Calculated properties

Task: estimate the optB88-vdW//rev-vdW-DF2 result for *HfI3 → *HfI2 + *I on the Hf/N-terminated HfN(100) facet (remark: the same calculation in rev-vdW-DF2 missed its lab check).
Answer: Ea from the adsorbed reactant 0.15 eV

Task: estimate the r2SCAN+rVV10//rev-vdW-DF2 result for dissociation of adsorbed SiH3CH3 into SiH2CH3* and H* on Si-terminated NbSi2(10-12) bearing 7.8 CH3 per nm² (cell cross-section 1.53 nm^2) (remark: the same calculation in rev-vdW-DF2 missed its lab check on clean surfaces' barriers; the surface itself rearranges; the barrier may be far too high, as the path may not begin at the reactant's lowest pose; the layer rearranges into a higher form than its reference, and a lower one may exist; may include a further rebuilding of the surface).
Answer: Ea from the adsorbed reactant 0.26 eV

Q: What does RPBE//rev-vdW-DF2 give for *AlCl4 → *AlCl3 + *Cl on the Al/Ru-terminated RuAl(110) facet?
A: The Ea from the adsorbed reactant is 0.31 eV.

Task: estimate the optB88-vdW//rev-vdW-DF2 result for Cl loss from adsorbed RhCl3 to give RhCl2* and Cl* on the Al/Rh termination of RhAl(110) after preadsorption of 3.0 CH3CH(CH2)CH3/nm² (cell cross-section 1.01 nm^2) (remark: the same calculation in rev-vdW-DF2 missed its lab check on clean surfaces' barriers; the layer rearranges into a higher form than its reference, and a lower one may exist; an adsorbed state may be short-lived; it may split as it lands).
Answer: Ea from the adsorbed reactant 0.19 eV

Q: What does RPBE//rev-vdW-DF2 give for the reaction Zr(cyclo[C(CH2)CHCHCHCH])(CH3O)(MeCp)(CH3)* → Zr(CH3O)(MeCp)(CH3)* + cyclo[C(CH2)CHCHCHCH]* on Si-terminated ZrSi2(021) (axes c < a < b)?
A: The Ea from the adsorbed reactant is 1.66 eV.

Q: What does r2SCAN+rVV10//rev-vdW-DF2 give for TiF4* → TiF3* + F* on Si-terminated C54-TiSi2(111) with 10.3 Cl/nm² preadsorbed (cell cross-section 1.36 nm^2) (remark: the same calculation in rev-vdW-DF2 missed its lab check on clean surfaces' barriers; the surface itself rearranges; the layer rearranges into a lower form than its reference; counts from the reactant's rearranged layer; the top may be too high, as its layer is in a higher form than the reactant's; may include a further rebuilding of the surface; a lower path, on which other bonds change too, may exist; only an estimate, as no saddle converged)?
A: The Ea from the adsorbed reactant is 2.53 eV.

Task: estimate the rev-vdW-DF2 result for the reaction MoHCp(CO)3* → MoH(cyclo[CCHCHCHCH])(CO)3* + H* on Mo(110) precovered with 11.4 H per nm² (cell cross-section 1.75 nm^2) (remark: this method missed its lab check on clean surfaces' barriers; it may split as it lands; the barrier may be far too high, as the path may not begin at the reactant's lowest pose).
Answer: Ea from the adsorbed reactant 1.89 eV

Task: estimate the optB88-vdW//rev-vdW-DF2 result for the reaction SiH2Cl2* → SiHCl2* + H* on Ni-terminated δ-Ni2Si(100) (axes b < a < c) precovered with 22.9 Ni per nm² (1.05 nm² cell) (remark: the same calculation in rev-vdW-DF2 missed its lab check on clean surfaces' barriers; an adsorbed state may be short-lived; it may split as it lands; the saddle is mainly another motion than the bond's breaking).
Answer: Ea from the adsorbed reactant 0.05 eV

Q: What does r2SCAN+rVV10//rev-vdW-DF2 give for the reaction Ru(cymene)(tmm)* → Ru(tmm)* + cymene* on Ru(0001) precovered with 5.0 H per nm² (1.59 nm² cell, cymene: p-cymene, tmm: trimethylenemethane) (remark: the same calculation in rev-vdW-DF2 missed its lab check on clean surfaces' barriers; the search may have missed a lower arrangement of the layer; the saddle is mainly another motion than the bond's breaking)?
A: The Ea from the adsorbed reactant is 0.89 eV.

Task: estimate the optB88-vdW//rev-vdW-DF2 result for Al(CH3)2ClI* → Al(CH3)2Cl* + I* on Al/Cu-terminated θ-CuAl2(101) (remark: the same calculation in rev-vdW-DF2 missed its lab check).
Answer: Ea from the adsorbed reactant 0.30 eV

Q: What does rev-vdW-DF2 give for the reaction Rh(CH2CHCHCH2)(Cp)* → Rh(cyclo[CCHCHCHCH])(CH2CHCHCH2)* + H* on Rh(211) precovered with 7.9 NH per nm² (1.78 nm² cell) (remark: this method missed its lab check on clean surfaces' barriers)?
A: The Ea from the adsorbed reactant is 0.77 eV and the TS energy vs. gas-phase reactant is -0.20 eV.

Task: estimate the RPBE//rev-vdW-DF2 result for the surface reaction OH(a) → H(a) + O(a) on Si-terminated HfSi(210), indexed with b < c < a.
Answer: Ea from the adsorbed reactant 1.38 eV